r²SCAN+rVV10 run on Ba2S4Ti (Pnma) finished: density = 3.92 g/cm³, energy above competing phases = -5 meV/atom, cohesive energy = 5.24 eV/atom
r2SCAN run on HoAlO3 (Pnma), (100) surface finished: surface energy = 1.75 J/m2